Computed values

α-quartz SiO2 (P3221), Al on Si's site next to N on O's site, charge +1, spin 1/2, about C1 symmetry, nucleus: O with 1 N at 1.34 Å and 1 Si at 1.73 Å, 1.34 Å from the atom with the most spin | HSE06 | Fermi contact hyperfine coupling a_iso of ¹⁷O: -32.1 MHz | ¹⁷O anisotropic hfi parameter (A∥ − a)/2: -48.7 MHz | quadrupolar coupling constant χ of oxygen-17: -13.1 MHz | electric field gradient asymmetry parameter: 0.44 | N↑ − N↓ in the atom's Voronoi cell: 0.265 electrons | atomic s spin population ρs (PAW sphere): 0.005 electrons
monoclinic hafnium(IV) oxide (P21/c, #14), tin–vacancy complex (Sn_Hf–Vac_O), charge -1, spin 1/2, on the O site with 3 Hf at a mean 2.08 Å, about C1 symmetry, nucleus: O with 3 Hf at 2.09 to 2.14 Å and 1 Sn at 2.44 Å, 2.44 Å from the atom with the most spin | DD-PBE0 on HSE06 geometries | Fermi contact hyperfine coupling a_iso of ¹⁷O: -62.4 MHz | ¹⁷O anisotropic hfi parameter (A∥ − a)/2: -6.62 MHz | quadrupolar coupling constant χ of oxygen-17: 0.42 MHz | N↑ − N↓ in the atom's Voronoi cell: 0.058 electrons